DFT results

NH3 adsorbed on Si-terminated TiSi(210) (axes b < c < a); r2SCAN+rVV10//rev-vdW-DF2 (remark: the same calculation in rev-vdW-DF2 missed its lab check on binding energies); harmonic free energy of adsorption at 10 Pa (200 °C): -0.17 eV; harmonic free energy of adsorption at 10 Pa (300 °C): 0.05 eV; harmonic free energy of adsorption at 10 Pa (400 °C): 0.27 eV
solution-phase equilibrium H₂NSO₃⁻ + [Co(H₂O)₆]²⁺ ⇌ [Co(H₂NSO₃)(H₂O)₅]⁺ + H₂O (solvent: water), ligand, in any protonation state: sulfamate; ωB97M-V/SMD//B3LYP-D4 with no outer waters (remark: this method missed its lab check; the method's mean absolute error on like measurements is 8.1 log units); log10 of the binding constant at 25 °C: 2.4; standard Gibbs energy of reaction at 25 °C: -13.4 kJ/mol
gaseous cyclo[C(CH2CH3)CH2CH2CHCHCH], 10 Pa in 100 Pa of N2; unimolecular rate theory on r2SCAN-D4//PBE0-D3(BJ) (remark: the same calculation in ωB97M-V missed its lab check on main-group rates; faster routes may be missing); log10 of an upper bound on the total one-step unimolecular decomposition rate in s⁻¹ (100 °C): -15.2; log10 of an upper bound on the total one-step unimolecular decomposition rate in s⁻¹ (200 °C): -7.9; log10 of an upper bound on the total one-step unimolecular decomposition rate in s⁻¹ (300 °C): -3.2; log10 of an upper bound on the total one-step unimolecular decomposition rate in s⁻¹ (400 °C): 0.1; temperature at which an upper bound on the total one-step unimolecular decomposition rate reaches 0.01 s⁻¹: 335 °C
amorphous multicomponent oxide with In, Ga and Zn cations in a mole ratio of 1:3:2, O atom (bonded to 2 Ga and 1 Zn; 3.80 Å from the defect) at an O vacancy (charge +2; the missing O was bonded to 1 Ga and 2 Zn; nearest metals Zn at 2.4 Å, Zn at 2.6 Å, Ga at 2.8 Å, Ga at 3.4 Å and Ga at 3.4 Å); LAK on r2SCAN geometries (remark: such values missed their lab check; a learned potential made the glass); quadrupole coupling C_Q of ¹⁷O: 3.58 MHz
the gas-phase reaction TiCp2(OH)2 → TiCp2(OH) + OH; a collision-limit estimate on ωB97M(2)//PBE0-D3(BJ) (remark: not checked against measurements); log10 of an upper bound on the high-pressure rate constant in s⁻¹ (200 °C): -18.2; log10 of an upper bound on the high-pressure rate constant in s⁻¹ (300 °C): -11.8; log10 of an upper bound on the high-pressure rate constant in s⁻¹ (400 °C): -7.3
SiOCH model surface of methylated a-SiO₂ (2.8 Si-CH₃/nm², 1.4 OH/nm²), tricarbonyl(trimethylenemethane)ruthenium adsorbed on a full inhibitor layer of butyltrihydroxysilane (bound by Si(nBu)(OH)3 → SiC4H11O3* + H*; 2.8 per nm²), 1.45 nm² cell, gas at 10 Pa; transition-state theory on r2SCAN+rVV10 (remark: not checked against measurements; one patch of a glass that a learned potential made; the slab may have a lower form; with estimated vibrations); log10 of the equilibrium fractional coverage by the intact molecule, ignoring reactions (250 °C): -8.5
gas-phase dissociation MoCp2Me2⁻ → MoCp2Me + CH3⁻; ωB97M-V//ωB97X-D3(BJ) (remark: not checked against measurements); dissociation energy at 0 K: 1.91 eV
Ru(0001) clean surface, reaction F* + H* → HF (ligand's removal by adsorbed hydrogen; following HF → F* + H*), 1.01 nm² cell; r2SCAN+rVV10 (remark: not checked against measurements); reaction energy (to the separated products): 1.25 eV; reaction energy (to the adsorbed products, before desorption): 0.93 eV; desorption energy of the gaseous product: 0.33 eV
gaseous PCl2(SH), name: dichloro(sulfanyl)phosphine; B2GP-PLYP-D3(BJ)//ωB97X-D3(BJ) (remark: not checked against measurements); vertical ionization energy: 9.77 eV; adiabatic ionization energy: 9.17 eV; adiabatic electron affinity: 1.43 eV; anion vertical detachment energy: 3.29 eV
baddeleyite-type HfO₂, copper substituting for hafnium, charge +1, spin 1, about C1 symmetry, nucleus: Hf with 7 O at 2.03 to 2.32 Å, 2.32 Å from the atom with the most spin; DD-PBE0 on HSE06 geometries (remark: hardly checked against measurements for such a metal; a lower, rearranged state exists; the ground state is unsure; the isotropic part lacks core polarization); isotropic ¹⁷⁷Hf hyperfine coupling a: -15.3 MHz; axial ¹⁷⁷Hf hyperfine coupling b (A∥ = a + 2b): 0.32 MHz
AlNi (Pm3̄m), gallium diffusion by exchange with a vacancy, on Al's site, paired with a vacancy of Al; optB86b-vdW on r2SCAN geometries (remark: the same calculation in r2SCAN missed its lab check; an upper bound); activation energy of diffusion at a fixed vacancy concentration: 1.71 eV
Al(N(CH₃)₂)(CH₃) on the Al-terminated Al₃Ti(110) surface; rev-vdW-DF2; net Bader charge on the adsorbate: -0.44 e; work function change on adsorption (one adsorbate per 1.4 nm²): -0.36 eV; highest harmonic wavenumber of the adsorbate: 2992 cm-1
Al₂O₃/GaN(0001) interface, Ga atom (bonded to 1 O at 1.90 Å and 3 N at 1.94 to 1.95 Å; 0.9 Å into the GaN from the interface at the Ga face (0001) of GaN) in a stack; PBEsol ΔSCF on HSE06 geometries (remark: atoms' shifts narrowly missed their lab check; one small model of the interface; the glass has partly ordered); core-level Ga 2p binding-energy shift (relative to the mean line inside the GaN): 0.18 eV; initial-state part of the Ga 2p shift (relative to the mean line inside the GaN): -0.06 eV; final-state (screening) part of the Ga 2p shift (relative to the mean line inside the GaN): 0.24 eV
gas-phase ion-pair formation e⁻ + 1-C6H12 → CH3CH2CH2CHCHCH2⁺ + H⁻ + e⁻, parent molecule: 1-hexene; r2SCAN-D4//ωB97X-D3(BJ) (remark: not checked against measurements); thermochemical threshold energy at 0 K: 9.95 eV
Ta(CH₃O)₃(NH₃)* dissociation into Ta(CH₃O)₃* + NH₃* on the nitrogen-terminated (101̄1) surface of ε-TaN; rev-vdW-DF2 (remark: this method puts whole depositions too far uphill); reaction energy (each species adsorbed separately): -0.73 eV
alpha-NbO₂ (I4₁/a), phosphorus in an interstitial position; DD-RSH-CAM (remark: this charge state isn't settled); distance from the P atom to its nearest neighbour, O (charge +1): 1.64 Å; distance from the P atom to its nearest neighbour, O (charge -1): 1.71 Å; distance from the P atom to its nearest neighbour, O (charge -3): 2.30 Å
a-SiOₓ, x = 1.75, with a single Zn interstitial, charge 0, mean over cells' lowest sites; r2SCAN meta-GGA (remark: this method missed its lab check; the glass is a bond-switching model); distance from Zn to its nearest atom: 3.53 Å
wurtzite GaN (P6₃mc), cobalt in an interstitial position, net spin 3 μB at charge +2 and 2 μB at charge +1; DD-r2SCAN (remark: such barriers missed their lab check, and real ones can be far lower); classical capture barrier from the configuration-coordinate curves (electron capture at charge +2): 1.34 eV; Marcus capture barrier (electron capture at charge +2): 1.19 eV; classical capture barrier from the configuration-coordinate curves (hole capture at charge +1): 0.21 eV; Marcus capture barrier (hole capture at charge +1): 0.20 eV
reaction MoHCp(CO)* → MoH(Cp)* + CO* on Mo(110); harmonic transition-state theory on r2SCAN+rVV10//rev-vdW-DF2 (remark: the same calculation in rev-vdW-DF2 missed its lab check on barriers; only an estimate, as no saddle converged; further bonds break past the saddle); log10 of the forward rate constant in s⁻¹ (200 °C): 3.2; log10 of the forward rate constant in s⁻¹ (300 °C): 5.0; log10 of the forward rate constant in s⁻¹ (400 °C): 6.3; log10 of the backward rate constant in s⁻¹ (300 °C, per site at unit coverages): 9.5
electron-induced dipolar dissociation of gaseous GeF(NH₂)₃ into GeF(NH₂)₂⁺ and NH₂⁻; PBE0-D3(BJ)//ωB97X-D3(BJ) (remark: not checked against measurements); thermochemical threshold energy at 0 K: 10.24 eV
the gas-phase reaction LaH3 + NH3 → LaH2(NH2) + H2; CCSD(T)//PBE0-D3(BJ) (remark: not checked against measurements); reaction enthalpy at 298 K: -107.0 kJ/mol
the gas-phase dissociation SiH2(OSiMe3) → SiH(OSiMe3) + H; ωB97M-V//ωB97X-D3(BJ) (remark: not checked against measurements); bond dissociation energy at 0 K: 2.28 eV
gas-phase reaction PCl3 + HF → PFCl2 + HCl; ωB97M(2)//PBE0-D3(BJ) (remark: not checked against measurements; the barrier from the reactants' complex may be much higher); activation enthalpy at 298 K (one step, from separated reactants): 147.7 kJ/mol
gaseous TiI3⁺, cation of: titanium triiodide; ωB97M-V//ωB97X-D3(BJ); ground-state spin multiplicity: 1